Computed values

When a single Ge dopant replacing a host atom 4.6 Å under the Mo(100) surface is calculated with r²SCAN+rVV10 on rescaled rev-vdW-DF2 geometries (remark: the same calculation in rev-vdW-DF2 missed its lab check on pure metals), the E_f(Ge_Mo) with respect to solid Ge and Mo is 0.37 eV.
When Hf in place of one Ta atom 2.2 Å below the Ta(110) surface is calculated with rev-vdW-DF2 (remark: this method missed its lab check on pure metals), the E_f(Hf_Ta) with respect to solid Hf and Ta is 0.36 eV and the segregation energy relative to the equivalent site 4.6 Å below the surface (negative if this site is favored) is -0.01 eV.
We ran r²SCAN+rVV10 on rescaled rev-vdW-DF2 geometries on Cl substituting for one W atom at a depth of 3.1 Å in Si-terminated tetragonal WSi2(112) (Cl does not stay on-site when relaxed) (remark: the same calculation in rev-vdW-DF2 missed its lab check on pure metals) and found that its energy to replace one tungsten atom with chlorine, referred to gaseous HCl less half a molecule of H2 and to solid tungsten is 5.52 eV and its segregation energy relative to the equivalent site 5.1 Å below the surface (negative if this site is favored) is -1.08 eV.
When Al in place of one Si atom in the top plane of the Si-terminated PtSi(011) surface (axes b < a < c) is calculated with rev-vdW-DF2 (remark: this method missed its lab check on pure metals), the E_f(Al_Si) with respect to solid Al and Si is -0.50 eV and the segregation energy relative to the equivalent site 5.1 Å below the surface (negative if this site is favored) is 0.34 eV.
When one molybdenum atom incorporated on the cobalt sublattice of CoSi at 0.9 Å below the Co/Si-terminated (100) face is calculated with RPBE on rescaled rev-vdW-DF2 geometries (remark: the same calculation in rev-vdW-DF2 missed its lab check on pure metals; the clean slab may be magnetic), the incorporation energy of Mo in place of Co with respect to crystalline Mo and ferromagnetic crystalline Co is 0.97 eV.
When Al/Ni-terminated NiAl(110) with one Ni atom 0.2 Å below the surface replaced by S (S does not stay on-site when relaxed) is calculated with rev-vdW-DF2 (remark: this method missed its lab check on pure metals), the substitutional defect formation energy E_f (μ_S from gas-phase H2S minus H2, μ_Ni from the ferromagnetic elemental solid) is -0.80 eV and the segregation energy relative to the equivalent site 4.2 Å below the surface (negative if this site is favored) is -3.12 eV.
When Zn substituting for one Si atom in the outermost atomic layer of Si-terminated TaSi2(10-12) is calculated with BEEF-vdW on rescaled rev-vdW-DF2 geometries (remark: the same calculation in rev-vdW-DF2 missed its lab check on pure metals), the E_f(Zn_Si) with respect to solid Zn and Si is 1.01 eV and the segregation energy relative to the equivalent site 4.2 Å below the surface (negative if this site is favored) is -0.09 eV.
We ran rev-vdW-DF2 on a single N_Rh defect on a site 4.5 Å under the stepped (211) surface of Rh (N does not stay on-site when relaxed) (remark: this method missed its lab check on pure metals) and found that its substitution energy E_sub with NH3 gas minus 3/2 H2 as the N reservoir and solid Rh as the Rh reservoir is 3.54 eV.
We ran BEEF-vdW on rescaled rev-vdW-DF2 geometries on Mg in place of one Ni atom 4.0 Å below the Ni/Si-terminated NiSi(111) surface (axes b < a < c) (remark: the same calculation in rev-vdW-DF2 missed its lab check on pure metals) and found that its incorporation energy of Mg in place of Ni with respect to crystalline Mg and ferromagnetic crystalline Ni is 2.41 eV.
We ran RPBE on rescaled rev-vdW-DF2 geometries on the B_Ni defect 0.7 Å beneath the Si-terminated (111) surface of NiSi2 (remark: the same calculation in rev-vdW-DF2 missed its lab check on pure metals) and found that its formation energy of substitutional B on the Ni site relative to BH3(g) − 3/2 H2(g) and ferromagnetic Ni(s) is 1.88 eV and its segregation energy relative to the equivalent site 3.8 Å below the surface (negative if this site is favored) is -0.39 eV.
We ran rev-vdW-DF2 on Al_Mo in MoSi2(10-11) (hexagonal, Si termination, site depth 1.7 Å) (Al does not stay on-site when relaxed) (remark: this method missed its lab check on pure metals) and found that its E_f(Al_Mo) with respect to solid Al and Mo is 1.57 eV and its segregation energy relative to the equivalent site 4.6 Å below the surface (negative if this site is favored) is -1.31 eV.
We ran BEEF-vdW on rescaled rev-vdW-DF2 geometries on S-doped ferromagnetic Co(0001) (one Co site substituted, 4.0 Å below the surface) (remark: the same calculation in rev-vdW-DF2 missed its lab check on pure metals) and found that its substitutional defect formation energy E_f (μ_S from gas-phase H2S minus H2, μ_Co from the ferromagnetic elemental solid) is 0.81 eV.
When Cu substituting for one Si atom at a depth of 5.6 Å in Si-terminated ZrSi2(021) (axes c < a < b) is calculated with BEEF-vdW on rescaled rev-vdW-DF2 geometries (remark: the same calculation in rev-vdW-DF2 missed its lab check on pure metals; run without spin, though it may be magnetic), the E_f(Cu_Si) with respect to solid Cu and Si is 0.91 eV.
We ran r²SCAN+rVV10 on rescaled rev-vdW-DF2 geometries on one W atom replacing one Si atom 0.6 Å under the Si-terminated (111) face of TiSi2 in the C54 structure (cell edges a₀ < b₀ < c₀) (remark: the same calculation in rev-vdW-DF2 missed its lab check on pure metals; the clean surface is partly reconstructed) and found that its E_f(W_Si) with respect to solid W and Si is 2.80 eV and its segregation energy relative to the equivalent site 4.4 Å below the surface (negative if this site is favored) is 0.79 eV.
We ran BEEF-vdW on rescaled rev-vdW-DF2 geometries on the Al/Co-terminated (110) face of CoAl with one phosphorus atom substituted at a top-layer aluminum site (remark: the same calculation in rev-vdW-DF2 missed its lab check on pure metals) and found that its substitution energy E_sub with PH3 gas minus 3/2 H2 as the P reservoir and solid Al as the Al reservoir is -0.62 eV and its segregation energy relative to the equivalent site 4.1 Å below the surface (negative if this site is favored) is -1.06 eV.
We ran r²SCAN+rVV10 on rescaled rev-vdW-DF2 geometries on Mo substituting for one Sc atom at a depth of 4.8 Å in Sc-terminated ScSi(010) (axes c < a < b) (remark: the same calculation in rev-vdW-DF2 missed its lab check on pure metals; run without spin, though it may be magnetic) and found that its E_f(Mo_Sc) with respect to solid Mo and Sc is 1.67 eV.
When Mg replacing one Ni atom in the topmost atomic layer of the Ni-terminated (100) surface of δ-Ni2Si (unit cell with b < a < c) is calculated with rev-vdW-DF2 (remark: this method missed its lab check on pure metals; the clean slab may be magnetic; run without spin, though it may be magnetic), the incorporation energy of Mg in place of Ni with respect to crystalline Mg and ferromagnetic crystalline Ni is -0.50 eV.
When Co/Si-terminated CoSi2(110) with one Si atom 3.8 Å below the surface replaced by B is calculated with RPBE on rescaled rev-vdW-DF2 geometries (remark: the same calculation in rev-vdW-DF2 missed its lab check on pure metals), the substitution energy E_sub with BH3 gas minus 3/2 H2 as the B reservoir and solid Si as the Si reservoir is 0.52 eV.
When the Ti_Ir defect 0.6 Å beneath the Si-terminated (011) surface of IrSi (unit cell with b < a < c) is calculated with BEEF-vdW on rescaled rev-vdW-DF2 geometries (remark: the same calculation in rev-vdW-DF2 missed its lab check on pure metals), the E_f(Ti_Ir) with respect to solid Ti and Ir is 0.34 eV and the segregation energy relative to the equivalent site 3.5 Å below the surface (negative if this site is favored) is 0.32 eV.
When Ag substituting for one Cu atom in the first layer of the Cu(111) surface is calculated with BEEF-vdW on rescaled rev-vdW-DF2 geometries (remark: the same calculation in rev-vdW-DF2 missed its lab check on pure metals), the E_f(Ag_Cu) with respect to solid Ag and Cu is 0.00 eV and the segregation energy relative to the equivalent site 4.1 Å below the surface (negative if this site is favored) is -0.47 eV.
We ran RPBE on rescaled rev-vdW-DF2 geometries on a single B dopant replacing a host atom 4.7 Å under the Al(111) surface (B does not stay on-site when relaxed) (remark: the same calculation in rev-vdW-DF2 missed its lab check on pure metals) and found that its substitution energy E_sub with BH3 gas minus 3/2 H2 as the B reservoir and solid Al as the Al reservoir is 0.98 eV.
We ran rev-vdW-DF2 on a single F dopant replacing a host atom 4.2 Å under the Ru(0001) surface (remark: this method missed its lab check on pure metals) and found that its energy to replace one ruthenium atom with fluorine, referred to gaseous HF less half a molecule of H2 and to solid ruthenium is 4.35 eV.
When W-site Ir in amorphous WN (averaged over sites) is calculated with RPBE on r²SCAN geometries (remark: not checked against measurements; a learned potential made the glass), the energy of substitution with Ir and W chemical potentials taken from the bulk elements is 1.53 eV.
When Ti in place of one Ir atom in the top plane of the Ir(100) surface is calculated with BEEF-vdW on rescaled rev-vdW-DF2 geometries (remark: the same calculation in rev-vdW-DF2 missed its lab check on pure metals; the real surface reconstructs, unlike this one), the E_f(Ti_Ir) with respect to solid Ti and Ir is -2.14 eV and the segregation energy relative to the equivalent site 3.8 Å below the surface (negative if this site is favored) is 0.18 eV.
We ran RPBE on rescaled rev-vdW-DF2 geometries on the Al-terminated θ-CuAl2(001) surface with one Al atom at 2.3 Å depth replaced by C (C does not stay on-site when relaxed) (remark: the same calculation in rev-vdW-DF2 missed its lab check on pure metals; a whole plane shifted sideways, so it may depend on the slab's size; metastable, as a structure with a displaced host atom lies lower) and found that its E_sub (C from CH4(g) − 2 H2(g), Al to Al(s)) is 3.83 eV and its segregation energy relative to the equivalent site 4.7 Å below the surface (negative if this site is favored) is -0.08 eV.
We ran BEEF-vdW on rescaled rev-vdW-DF2 geometries on Sb in place of one Pt atom in the top plane of the Pt(111) surface (remark: the same calculation in rev-vdW-DF2 missed its lab check on pure metals) and found that its substitution energy E_sub with SbH3 gas minus 3/2 H2 as the Sb reservoir and solid Pt as the Pt reservoir is -3.07 eV and its segregation energy relative to the equivalent site 4.6 Å below the surface (negative if this site is favored) is -0.95 eV.
We ran rev-vdW-DF2 on Sn in place of one Ru atom 1.3 Å below the Al-terminated RuAl(100) surface (remark: this method missed its lab check on pure metals; metastable, as the impurity lies lower away from the site) and found that its substitution energy E_sub (Sn from solid α-Sn, Ru to solid Ru) is 2.39 eV and its segregation energy relative to the equivalent site 4.3 Å below the surface (negative if this site is favored) is 1.16 eV.
We ran BEEF-vdW on rescaled rev-vdW-DF2 geometries on one silver atom incorporated on the aluminum sublattice of IrAl at 2.2 Å below the Al/Ir-terminated (110) face (remark: the same calculation in rev-vdW-DF2 missed its lab check on pure metals) and found that its E_f(Ag_Al) with respect to solid Ag and Al is 3.66 eV and its segregation energy relative to the equivalent site 4.4 Å below the surface (negative if this site is favored) is 0.26 eV.
We ran RPBE on rescaled rev-vdW-DF2 geometries on the Sb_Rh substitutional defect 3.3 Å beneath the Si-terminated MnP-type RhSi(011) surface (unit cell with b < a < c) (remark: the same calculation in rev-vdW-DF2 missed its lab check on pure metals; a whole plane shifted sideways, so it may depend on the slab's size; metastable, as a structure with a displaced host atom lies lower) and found that its substitution energy E_sub with SbH3 gas minus 3/2 H2 as the Sb reservoir and solid Rh as the Rh reservoir is 2.44 eV.
We ran BEEF-vdW on rescaled rev-vdW-DF2 geometries on Ti substituting for one Si atom in the outermost atomic layer of Si-terminated Mo3Si(110) (remark: the same calculation in rev-vdW-DF2 missed its lab check on pure metals) and found that its E_f(Ti_Si) with respect to solid Ti and Si is 1.50 eV and its segregation energy relative to the equivalent site 3.2 Å below the surface (negative if this site is favored) is 0.43 eV.
When the B_Ti defect 1.3 Å beneath the Al-terminated (110) surface of Al3Ti (B does not stay on-site when relaxed) is calculated with r²SCAN+rVV10 on rescaled rev-vdW-DF2 geometries (remark: the same calculation in rev-vdW-DF2 missed its lab check on pure metals; metastable, as a structure with a displaced host atom lies lower), the substitution energy E_sub with BH3 gas minus 3/2 H2 as the B reservoir and solid Ti as the Ti reservoir is 2.59 eV and the segregation energy relative to the equivalent site 4.0 Å below the surface (negative if this site is favored) is 0.08 eV.
We ran RPBE on rescaled rev-vdW-DF2 geometries on Br substituting for one Al atom at a depth of 4.0 Å in Al-terminated Al3Ta(110) (remark: the same calculation in rev-vdW-DF2 missed its lab check on pure metals) and found that its energy to replace one aluminum atom with bromine, referred to gaseous HBr less half a molecule of H2 and to solid aluminum is 4.48 eV.